First-principles data

An ordered monolayer of the carboxylic acid C5H10O2 (R-COOH → RCOO* + H*, R = butyl, H* on a surface anion) on clean h-La$_{2}$O$_{3}$(0001) surface (2.99 molecules/nm², 2 per cell) was studied in optB88-vdW on rev-vdW-DF2 geometries (remark: this kind of calculation missed its lab check; such changes were mostly too negative; includes a rearrangement of the surface), where its change in work function on coating (the step in the vacuum level, with no band bending) equals -0.91 eV.

Within BEEF-vdW on rev-vdW-DF2 geometries, an ordered monolayer of the amine C6H7N (R-NH2 → RNH2*, R = phenyl) on bare Ti(0001) (4.49 molecules per nm², 2 per cell) (remark: this kind of calculation missed its lab check; r2SCAN+rVV10's magnetism here may be an artefact; such changes were mostly too negative; not every molecule is bonded to the surface; a ring has leant over, and binds through its carbons; without spin, though the layer may be magnetic) is found to have a change in work function on coating of -1.66 eV.

Within r²SCAN+rVV10 on rev-vdW-DF2 geometries, an ordered monolayer of the thiol C6H5F9S (R-SH → RS* + H*, R = 1H,1H,2H,2H-perfluorohexyl, H* on a surface anion) on bare GaN(10-10) (3.04 molecules per nm², 1 per cell) (remark: this kind of calculation missed its lab check; such changes were mostly too negative) is found to have a change in work function on coating (the step in the vacuum level, with no band bending) of 0.94 eV.

Within BEEF-vdW on rev-vdW-DF2 geometries, an ordered monolayer of the phosphonic acid C8H19O3P (R-PO(OH)2 → RPO3H* + ½ H2, R = octyl) on adsorbate-free RuAl(110) (3.19 molecules/nm², 2 per cell) (remark: this kind of calculation missed its lab check; r2SCAN+rVV10's magnetism here may be an artefact; such changes were mostly too negative) is found to have a change in work function on coating of -1.28 eV.

An ordered monolayer of the thiol C12H23F3S (R-SH → RS* + H*, R = 12,12,12-trifluorododecyl, H* on a surface anion) on unpassivated (110) face of rutile-structured TiO$_{2}$ (3.49 molecules/nm², 2 per cell) was studied in optB88-vdW on rev-vdW-DF2 geometries (remark: this kind of calculation missed its lab check; sensitive to the slab's thickness; such changes were mostly too negative), where its change in work function on coating (the step in the vacuum level, with no band bending) equals 0.51 eV.

An ordered monolayer of the carboxylic acid C7HF5O2 (R-COOH → RCOO* + ½ H2, R = pentafluorophenyl) on bare (100)-oriented copper surface (2.63 molecules/nm², 1 per cell) was studied in rev-vdW-DF2 (remark: this kind of calculation missed its lab check; such changes were mostly too negative), where its change in work function on coating equals 0.06 eV.

Within optB88-vdW on rev-vdW-DF2 geometries, an ordered monolayer of the alkene C6H12 (Si-H* + R-CH=CH2 → Si-CH2CH2R*, R = butyl) on Si(110) with every atop Si site capped by one H atom (3.19 molecules/nm², 2 per cell) (remark: this kind of calculation missed its lab check; such changes were mostly too negative) is found to have a change in work function on coating (the step in the vacuum level, with no band bending) of -0.55 eV.

Within BEEF-vdW on rev-vdW-DF2 geometries, an ordered monolayer of the carboxylic acid C5H10O2 (R-COOH → RCOO* + ½ H2, R = butyl) on adsorbate-free ZrN(100) (4.77 molecules/nm², 1 per cell) (remark: this kind of calculation missed its lab check; such changes were mostly too negative) is found to have a change in work function on coating of 0.24 eV.